Computed values

| Crystal | Space group | System | Theory | Remark | Result | measured |
|---|---|---|---|---|---|---|
| HfIrAuSn intermetallic | I-4m2, #119 | - | rSCAN | - | density of states within about 0.2 eV of the Fermi level 0.335 states/eV per atom; mean Fermi velocity 3.082 10⁵ m/s | - |
| karelianite (V2O3) | - | +1% biaxial strain parallel to (11-20) | mBEEF | - | density of states within about 0.2 eV of the Fermi level 0.547 states/eV per atom; spin polarisation near the Fermi level 99.99 %; largest spin moment on one atom 1.959 μB | unstrained V2O3 (R-3c): ordered moment = 1.2 μB (for V) |
| cobalt zirconium germanide (Co2ZrGe2) | I4/mmm, #139 | +0.8% biaxial strain parallel to (110) | HSE03 | - | density of states within about 0.2 eV of the Fermi level 0.362 states/eV per atom; energy relative to the unstrained cell 2.193 meV/atom; mean in-plane stress, positive in tension 2.963 GPa | - |
| titanium tungsten carbide (TiW2C2) | Immm, #71 | in the TiV2C2 lattice | HSE | - | density of states within about 0.2 eV of the Fermi level 0.392 states/eV per atom | - |
| RuNiAgAl2 intermetallic | I4mm, #107 | +2.25% biaxial strain parallel to (001) | GGA-PBEsol | - | density of states within about 0.2 eV of the Fermi level 0.426 states/eV per atom; Drude plasma energy (mean over directions) 4.830 eV; Drude plasma energy (in the basal plane) 5.045 eV; Drude plasma energy (along c) 4.366 eV; resistivity times mean free path, ρλ (mean over directions) 12.08 10⁻¹⁶ Ω m²; resistivity times mean free path, ρλ (in the basal plane) 10.77 10⁻¹⁶ Ω m² | - |
| HfPdNi intermetallic | I4mm, #107 | - | HSE | - | density of states within about 0.2 eV of the Fermi level 0.497 states/eV per atom; mean Fermi velocity 4.793 10⁵ m/s | - |
| TaPt2S2Se4 | P3m1 | - | r²SCAN | - | density of states within about 0.2 eV of the Fermi level 0.256 states/eV per atom | - |
| ZrNb3C2N2 | P3m1 | on the lattice of TaNb3C2N2 | GGA-PBEsol | - | density of states within about 0.2 eV of the Fermi level 0.589 states/eV per atom | - |
| NbWSe2Te2 | P3m1 | - | rVV10 | - | density of states within about 0.2 eV of the Fermi level 0.579 states/eV per atom; shear modulus (Hill average) 21.23 GPa; Young's modulus (Hill average) 54.65 GPa; elastic constant C11 123.0 GPa; elastic constant C12 33.75 GPa; elastic constant C13 13.82 GPa | - |
| Zr2CuAl2 intermetallic | P4/mbm, #127 | in the Zr2AuAl2 lattice | HISS | - | density of states within about 0.2 eV of the Fermi level 0.332 states/eV per atom | - |
| TiNb2CN2 | P-3m1 | - | LDA | - | density of states within about 0.2 eV of the Fermi level 0.452 states/eV per atom | - |
| LaRh2Zn3 | P6/mmm | +2% uniaxial strain along [1-100], other dimensions held | HSE | - | density of states within about 0.2 eV of the Fermi level 0.503 states/eV per atom; energy relative to the unstrained cell 2.701 meV/atom; uniaxial stress, positive in tension 2.498 GPa | - |
| ZnPd2Cu intermetallic | Fm-3m, #225 | +1.6% biaxial strain in (110), no Poisson relaxation | GGA-PBEsol | - | density of states within about 0.2 eV of the Fermi level 0.180 states/eV per atom; mean Fermi velocity 9.291 10⁵ m/s; energy relative to the unstrained cell 8.255 meV/atom; mean in-plane stress, positive in tension 5.922 GPa | - |
| Pd6GeSi2 | P-62m | - | optB86b-vdW+SOC | - | density of states within about 0.2 eV of the Fermi level 0.200 states/eV per atom | - |
| Ge2S2SeTe | P3m1 | - | rVV10 | - | density of states within about 0.2 eV of the Fermi level 0.415 states/eV per atom; shear modulus (Hill average) 9.45 GPa; Young's modulus (Hill average) 26.23 GPa; elastic constant C11 85.17 GPa; elastic constant C12 56.82 GPa; elastic constant C13 17.19 GPa | - |
| Pt4SiGe3 | R3m, #160 | in the Sn4SiGe3 lattice | optB88-vdW | doubtful: a control may not isolate what it is meant to, or may not be quite as described | density of states within about 0.2 eV of the Fermi level 0.334 states/eV per atom | - |
| tungsten carbide (W2C) | R-3m, #166 | - | HSE | - | density of states within about 0.2 eV of the Fermi level 0.338 states/eV per atom; mean Fermi velocity 7.828 10⁵ m/s | - |
| FeRh2In intermetallic | P4/mmm, #123 | P = 9 GPa | GGA-PBEsol | - | density of states within about 0.2 eV of the Fermi level 0.839 states/eV per atom; mean Fermi velocity 2.296 10⁵ m/s; spin polarisation near the Fermi level -72.95 %; largest spin moment on one atom 3.187 μB | - |
| Mg3Zn2Cu intermetallic | Cmmm, #65 | - | v2-sregTM | - | density of states within about 0.2 eV of the Fermi level 0.289 states/eV per atom | - |
| TiMo2 intermetallic | Cmme, #67 | - | r²SCAN+SOC | - | density of states within about 0.2 eV of the Fermi level 1.152 states/eV per atom | - |
| Ba2Nb2Se2OF2 | I4/mmm | - | HSE | doubtful | density of states within about 0.2 eV of the Fermi level 0.250 states/eV per atom | - |
| Ir2NiAg2 intermetallic | R-3m, #166 | - | r²SCAN+rVV10 | - | density of states within about 0.2 eV of the Fermi level 0.864 states/eV per atom; spin polarisation near the Fermi level -23.18 %; largest spin moment on one atom 0.616 μB | - |
| cesium silver telluride (Cs3AgTe) | P63/m, #176 | - | LDA | doubtful | density of states within about 0.2 eV of the Fermi level 0.334 states/eV per atom | - |
| ScZrRuRh | F-43m | - | GGA-PBEsol | - | density of states within about 0.2 eV of the Fermi level 0.360 states/eV per atom; mean Fermi velocity 4.034 10⁵ m/s | - |